Crystal & Space group & System & Functional & Remark & Result \\
\hline
Sc3Ru2Au & P4/mmm & neutral C interstitial, 24-atom cell & r²SCAN & - & displacement d_max of the most displaced host atom 0.191 Å \\
CaNi4Sn6 & I-42m, #121 & - & r²SCAN & - & mean atomic volume 19.5 Å³/atom \\
Ca3Pd8Au & R3m, #160 & - & r²SCAN & - & lattice parameter along the a axis 5.357 Å; length of lattice vector c 26.30 Å \\
ordered GeS0.5Te0.5(0 1 0) & P21/m, #11 & d_slab = 8.0 Å & PBEsol & - & calculated smallest valence-to-conduction band gap at the same k-point 0.401 eV \\
MgTiCuIn & - & (110) film, about 11 Å thick, with Sn for the outermost In & PBEsol & - & vacuum work function 4.08 eV \\
CsTlCu2Cl4(1 0 0) & I222, #23 & d_slab = 7.4 Å & r²SCAN & - & surface energy γ 0.11 J/m^2 \\
tetragonal Nb4N3 & - & cerium-on-niobium substitution (4-fold site), 25% Ce doping & LDA & - & average DOS within approximately ±0.4 eV of the Fermi level 0.871 states/eV per atom \\
Bi2Te3 & Pnma & sheet, 1 layer & LDA & doubtful & conduction-band effective mass 0.11 m_0 \\
Au3Ag & I4/mmm & (100) surface, 6.1 Å film & PBEsol & - & vacuum work function 5.02 eV \\
ordered In0.8Al0.2P0.4As0.6 & Imm2, #44 & neutral arsenic on the indium site (site 3 of 4), supercell size: 30 atoms, reference: pure elements & r2SCAN+D3(BJ) & - & E_form 2.27 eV \\
LaFe5Al7 & C2 & Au substituting for Fe (next to 7 Al and 3 Fe), 1 in 10 & HSE06 & - & average DOS within approximately ±0.4 eV of the Fermi level 0.283 states/eV per atom; spin polarization P close to the Fermi level -22.82 %; net spin magnetization integrated over the cell 22.66 μB; maximum site-projected spin moment 2.969 μB \\
SnTe2 & P63mc & Al substituting for Sn, 1 in 8 & vdW-DF3-opt1 & - & average DOS within approximately ±0.4 eV of the Fermi level 0.564 states/eV per atom \\
SnCoGe(1 1 0) & F-43m, #216 & d_slab = 18.7 Å & rMS-RPBEl & doubtful: the k-mesh, or the interpolation on it, may be too coarse & average DOS within approximately ±0.2 eV of the Fermi level 0.586 states/eV per atom \\
Ga4Al2AsSb5 & P1, #1 & tin-on-gallium substitution (next to 4 Sb), substitution level 1/12 & HSE06 & doubtful: the k-mesh, or the interpolation on it, may be too coarse & calculated largest gap near EF 0.917 eV \\
GdCuO3(1 0 0) & Pnma, #62 & d_slab = 6.2 Å & r²SCAN & - & surface energy γ 1.12 J/m^2 \\
HfRuSb & F-43m, #216 & - & r2SCAN+rVV10 & - & average DOS within approximately ±0.4 eV of the Fermi level 0.998 states/eV per atom \\
YHfNi(1 0 0) & P4/nmm, #129 & d_slab = 13.3 Å & PBEsol & - & surface energy γ 1.69 J/m^2 \\
cubic Laves phase lanthanum dialuminide & Fd-3m, #227 & germanium-on-aluminum substitution, substitution level 1/16 & PET-MAD-S 1.6 (machine-learned potential) & - & substitution energy E_sub -0.22 eV \\
Pd2AuSi4(11-20) & R-3m, #166 & d_slab = 9.7 Å & PBEsol & - & surface energy γ 1.02 J/m^2 \\
NbIr & P4/mmm & W substituting for Ir, 1 in 16 & r2SCAN+SOC & - & average DOS within approximately ±0.4 eV of the Fermi level 0.733 states/eV per atom \\
ordered Rb0.5Li0.5Br(1 0 0) & Immm, #71 & d_slab = 8.5 Å & r2SCAN+D3(BJ) & - & ionisation energy 6.21 eV \\
Ta2WGe6 & C222 & Ga substituting for Ge (next to 5 Ge, 2 Ta and 3 W), 1 in 24 & LDA & - & average DOS within approximately ±0.4 eV of the Fermi level 0.328 states/eV per atom \\
ZrPt3S2Se6 & P3m1, #156 & neutral platinum vacancy defect (site 2 of 3), 36-site supercell & r2SCAN+D3(BJ) & - & average outward displacement of the defect's nearest neighbors 0.141 Å; displacement d_max of the most displaced host atom 0.380 Å \\
MgMnBi2S4Cl2 & C2/m & neutral Bi vacancy, 30-atom cell & r2SCAN+rVV10 & not the ground state & net spin magnetization integrated over the cell 12 μB; maximum site-projected spin moment 4.122 μB \\